{"formula": "In2S (indium(I) sulfide)", "sg": "C2/m, no. 12", "xc": "r2SCAN meta-GGA", "density of states within about 0.2 eV of the Fermi level [states/eV per atom]": 0.207}
{"formula": "intermetallic SrCaPt3Zn", "sg": "R3m, no. 160", "case": "at 15 GPa", "xc": "AM05", "density of states within about 0.2 eV of the Fermi level [states/eV per atom]": 0.254}
{"formula": "intermetallic MoCu6Zn", "sg": "P4/mmm, no. 123", "xc": "DFT-LDA", "density of states within about 0.2 eV of the Fermi level [states/eV per atom]": 0.729}
{"formula": "intermetallic Ni3InSn2", "sg": "P6/mmm, no. 191", "case": "biaxially strained by -3% in the (0001) plane", "xc": "SG4", "density of states within about 0.2 eV of the Fermi level [states/eV per atom]": 0.384, "energy relative to the unstrained cell [meV/atom]": 28.61, "mean in-plane stress, positive in tension [GPa]": -9.576}
{"formula": "scandium copper silicide (Sc3Cu4Si2)", "sg": "P-62m, no. 189", "xc": "DFT-LDA", "density of states within about 0.2 eV of the Fermi level [states/eV per atom]": 0.568}
{"formula": "intermetallic CoMn", "sg": "Pm-3m, no. 221", "xc": "DFT (PBEsol)", "density of states within about 0.2 eV of the Fermi level [states/eV per atom]": 0.896, "mean Fermi velocity [10⁵ m/s]": 3.177, "spin polarisation near the Fermi level [%]": 80.84, "largest spin moment on one atom [μB]": 2.731}
{"formula": "lanthanum yttrium tin selenide (LaYSnSe)", "sg": "R3m, no. 160", "xc": "DFT-LDA", "density of states within about 0.2 eV of the Fermi level [states/eV per atom]": 0.392, "mean Fermi velocity [10⁵ m/s]": 3.977}
{"formula": "intermetallic Zr2Ag3", "sg": "P4/nmm, no. 129", "case": "ε_biax = +2% in the (100) plane, all other strains zero", "xc": "HSE06 hybrid DFT", "density of states within about 0.2 eV of the Fermi level [states/eV per atom]": 0.508, "energy relative to the unstrained cell [meV/atom]": 10.99, "mean in-plane stress, positive in tension [GPa]": 4.320}
{"formula": "titanium niobium boride (TiNb2B4)", "sg": "Immm, no. 71", "xc": "rMS-RPBEl", "density of states within about 0.2 eV of the Fermi level [states/eV per atom]": 0.184}
{"formula": "GaNaSTe", "sg": "P-3m1, no. 164", "case": "keeping the InGaSTe lattice", "xc": "DFT-LDA", "density of states within about 0.2 eV of the Fermi level [states/eV per atom]": 0.678}
{"formula": "NbP2 (niobium diphosphide)", "sg": "P6/mmm, no. 191", "xc": "DFT-LDA", "density of states within about 0.2 eV of the Fermi level [states/eV per atom]": 0.645, "mean Fermi velocity [10⁵ m/s]": 6.609}
{"formula": "intermetallic BaSrPdMg", "sg": "R3m, no. 160", "xc": "HSE06 hybrid DFT", "density of states within about 0.2 eV of the Fermi level [states/eV per atom]": 0.564}
{"formula": "TiMo5", "sg": "Cmmm", "xc": "r2SCAN+SOC", "density of states within about 0.2 eV of the Fermi level [states/eV per atom]": 0.539}
{"formula": "intermetallic WAl", "sg": "Fd-3m, no. 227", "xc": "DFT-LDA", "density of states within about 0.2 eV of the Fermi level [states/eV per atom]": 0.255, "mean Fermi velocity [10⁵ m/s]": 4.226}
{"formula": "intermetallic Mg6InSn", "sg": "P-6m2, no. 187", "xc": "HSE06 hybrid DFT", "remark": "doubtful: the k-mesh, or the interpolation on it, may be too coarse", "density of states within about 0.2 eV of the Fermi level [states/eV per atom]": 0.367}
{"formula": "barium lanthanum oxide (Ba3LaO4)", "sg": "C2/m, no. 12", "case": "biaxially strained by -4.5% in the (001) plane", "xc": "r2SCAN meta-GGA", "density of states within about 0.2 eV of the Fermi level [states/eV per atom]": 0.223, "energy relative to the unstrained cell [meV/atom]": 44.09, "mean in-plane stress, positive in tension [GPa]": -8.343}
{"formula": "NbSe (niobium monoselenide)", "sg": "P6_3/mmc, no. 194", "case": "keeping the NbS lattice", "xc": "r2SCAN meta-GGA", "density of states within about 0.2 eV of the Fermi level [states/eV per atom]": 0.587, "mean Fermi velocity [10⁵ m/s]": 5.688}
{"formula": "W2Ag2CuAl3", "sg": "P4mm", "xc": "rMS-RPBEl", "density of states within about 0.2 eV of the Fermi level [states/eV per atom]": 0.550}
{"formula": "intermetallic CaCuZnAl", "sg": "R3m, no. 160", "xc": "r2SCAN meta-GGA", "density of states within about 0.2 eV of the Fermi level [states/eV per atom]": 0.390, "mean Fermi velocity [10⁵ m/s]": 6.947, "Drude plasma energy (mean over directions) [eV]": 5.641, "Drude plasma energy (in the basal plane) [eV]": 6.368, "Drude plasma energy (along c) [eV]": 3.792, "resistivity times mean free path, ρλ (mean over directions) [10⁻¹⁶ Ω m²]": 13.36}
{"formula": "yttrium lutetium boride (Y3LuB4)", "sg": "Cm, no. 8", "case": "biaxially strained by +1.6% in the (001) plane", "xc": "DFT (PBEsol)", "density of states within about 0.2 eV of the Fermi level [states/eV per atom]": 0.647, "energy relative to the unstrained cell [meV/atom]": 5.656, "mean in-plane stress, positive in tension [GPa]": 3.100}
{"formula": "titanium aluminum carbide (TiAlC2)", "sg": "P4/mmm, no. 123", "case": "keeping the HfAlC2 lattice", "xc": "DFT-LDA", "density of states within about 0.2 eV of the Fermi level [states/eV per atom]": 0.553, "mean Fermi velocity [10⁵ m/s]": 4.176}
{"formula": "vanadium boride (V3B4)", "sg": "Immm, no. 71", "case": "+2% uniaxial deformation along [100]", "xc": "DFT-LDA", "density of states within about 0.2 eV of the Fermi level [states/eV per atom]": 0.396, "energy relative to the unstrained cell [meV/atom]": 6.138, "uniaxial stress, positive in tension [GPa]": 11.88}
{"formula": "V4Ga2CN", "sg": "P-3m1", "xc": "DFT (PBEsol)", "remark": "doubtful: the average over energy may be far from the value at the Fermi level itself, and can even change the other way", "density of states within about 0.2 eV of the Fermi level [states/eV per atom]": 0.625}
{"formula": "TiWGe", "sg": "P4/nmm", "xc": "DFT (PBEsol)", "density of states within about 0.2 eV of the Fermi level [states/eV per atom]": 0.720}
{"formula": "iridium silicide (Ir2Si)", "sg": "P-62m, no. 189", "xc": "HISS", "density of states within about 0.2 eV of the Fermi level [states/eV per atom]": 0.726}
{"formula": "TaNbSi3C5", "sg": "P3m1", "case": "at 3 GPa", "xc": "r2SCAN+SOC", "remark": "doubtful: the average over energy may be far from the value at the Fermi level itself, and can even change the other way", "density of states within about 0.2 eV of the Fermi level [states/eV per atom]": 0.311}
{"formula": "La2Cu2SbP", "sg": "P-6m2", "case": "on the lattice of La2Pt2SbP", "xc": "DFT (PBEsol)", "density of states within about 0.2 eV of the Fermi level [states/eV per atom]": 0.911, "Drude plasma energy (mean over directions) [eV]": 3.109, "Drude plasma energy (in the basal plane) [eV]": 3.419, "Drude plasma energy (along c) [eV]": 2.372, "resistivity times mean free path, ρλ (mean over directions) [10⁻¹⁶ Ω m²]": 15.62, "resistivity times mean free path, ρλ (in the basal plane) [10⁻¹⁶ Ω m²]": 13.76}
{"formula": "intermetallic Mg5Ag", "sg": "R32, no. 155", "xc": "DFT (PBEsol)", "density of states within about 0.2 eV of the Fermi level [states/eV per atom]": 0.295, "Drude plasma energy (mean over directions) [eV]": 6.257, "Drude plasma energy (in the basal plane) [eV]": 5.931, "Drude plasma energy (along c) [eV]": 6.863, "resistivity times mean free path, ρλ (mean over directions) [10⁻¹⁶ Ω m²]": 13.67, "resistivity times mean free path, ρλ (in the basal plane) [10⁻¹⁶ Ω m²]": 14.99}
{"formula": "SnNBr", "sg": "P4/nmm, no. 129", "xc": "HSE06 hybrid DFT", "remark": "doubtful", "density of states within about 0.2 eV of the Fermi level [states/eV per atom]": 0.301}
{"formula": "SrNiGe2", "sg": "R-3m", "xc": "HSE06 hybrid DFT", "density of states within about 0.2 eV of the Fermi level [states/eV per atom]": 0.254, "mean Fermi velocity [10⁵ m/s]": 8.398}
{"formula": "TaC (tantalum monocarbide)", "sg": "Cmcm, no. 63", "case": "keeping the TaB lattice", "xc": "HSE06 hybrid DFT", "density of states within about 0.2 eV of the Fermi level [states/eV per atom]": 0.385, "mean Fermi velocity [10⁵ m/s]": 7.518}
{"formula": "intermetallic Pd5Cu", "sg": "P-62m, no. 189", "xc": "HSE06 hybrid DFT", "remark": "doubtful", "density of states within about 0.2 eV of the Fermi level [states/eV per atom]": 1.313}